DFT results

formula  space group  system  functional  energy of formation [eV]
Aurivillius-phase SrBi2Ta2O9  Cmc2_1, orthorhombic  neutral Sr-site vacancy (V_Sr), strontium-rich environment  r2SCAN meta-GGA  9.7
Th7Ru3  P6_3mc, hexagonal  neutral Ru-site vacancy (V_Ru), ruthenium-rich environment  r2SCAN meta-GGA  2.2
Ca4Ru2O9  P2_1/c, monoclinic  neutral Ru-site vacancy (V_Ru), Wyckoff position 4e at (0.17, 0.5, 0.17), Ru-rich limit  r2SCAN meta-GGA  7.7
YAl2Ge2  P-3m1, trigonal  neutral Y-site vacancy (V_Y), yttrium-rich environment  r2SCAN meta-GGA  2.1
Hf12ZrN7  R-3, rhombohedral  neutral Zr-site vacancy (V_Zr), zirconium-rich environment  r2SCAN meta-GGA  3.7
LaAsO4  I4_1/a, tetragonal  neutral As-site vacancy (V_As), arsenic-rich environment  r2SCAN meta-GGA  9.4
monoclinic InVO4  C2/m, monoclinic  neutral vanadium-site vacancy (v_V), 4i site at (0.27, 0, 0.91), V-rich conditions  r2SCAN meta-GGA  12.0
β-TiCu4  -  neutral Cu-site vacancy (V_Cu), 4c site (0.17, 0.25, 0.7), under Cu-rich conditions  r2SCAN meta-GGA  1.2
Cu2SiS3  Cmc2_1, orthorhombic  neutral S-site vacancy (V_S), S-rich growth, Wyckoff site 8b at x = 0.16, y = 0.18, z = 0.38  r2SCAN meta-GGA  2.6
Ba3CaIr2O9  C2/c  neutral O vacancy, site 8f at 0.23 0.26 0.25, O-rich  r2SCAN meta-GGA  3.0
Ba6Fe25S27  P-4m2, tetragonal  neutral Ba-site vacancy (V_Ba), Wyckoff position 2e at (0, 0, 0.2), Ba-rich limit  r2SCAN meta-GGA  3.5
BaErCuS3  Cmcm, orthorhombic  neutral Ba-site vacancy (V_Ba), barium-rich environment  r2SCAN meta-GGA  5.9
MoSn2  P6_222, hexagonal  neutral Mo-site vacancy (V_Mo), 3c site (0.5, 0, 0), under Mo-rich conditions  r2SCAN meta-GGA  0.8
Pt2Ge3  Pnma, orthorhombic  neutral Ge-site vacancy (V_Ge), 4c site (0.07, 0.25, 0.56), under Ge-rich conditions  r2SCAN meta-GGA  1.6
Y6CN2  C2/m, monoclinic  neutral Y-site vacancy (V_Y), 4i site at (0.3, 0, 0.37), Y-rich conditions  r2SCAN+rVV10  2.7
Y2(CN2)3  C2/m, monoclinic  neutral C-site vacancy (V_C), 4i site at (0.33, 0, 0.91), C-rich conditions  r2SCAN meta-GGA  3.3
Ti5NbC6  C2/m, monoclinic  neutral C-site vacancy (V_C), 4i site at (0.25, 0, 0.75), C-rich conditions  r2SCAN meta-GGA  0.6
Nb14S5  Pnma, orthorhombic  neutral S-site vacancy (V_S), 4c site (0.29, 0.25, 0.08), under S-rich conditions  r2SCAN meta-GGA  3.1
Cu4TiS4  I-42m, tetragonal  neutral Ti-site vacancy (V_Ti), titanium-rich environment  r2SCAN meta-GGA  5.0
MgSeO3  Pnma, orthorhombic  neutral Se-site vacancy (V_Se), selenium-rich environment  r2SCAN meta-GGA  5.2
Ag3In2(PO4)3  C2/c, monoclinic  neutral Ag-site vacancy (V_Ag), Wyckoff position 4e at (0, 0.5, 0.25), Ag-rich limit  r2SCAN meta-GGA  0.3
Gd2GeO5  P2_1/c, monoclinic  neutral O-site vacancy (V_O), Wyckoff position 4e at (0.39, 0.7, 0.49), O-rich limit  r2SCAN meta-GGA  3.4
Y6Pd2Ag  Immm, orthorhombic  neutral Ag-site vacancy (V_Ag), Wyckoff position 2d at (0.5, 0, 0.5), in the Ag-rich limit  r2SCAN meta-GGA  1.3
Sc4Sb3Te  Cmmm, orthorhombic  neutral Sb-site vacancy (V_Sb), Wyckoff position 4e at (0.25, 0.25, 0), Sb-rich limit  r2SCAN+rVV10  3.6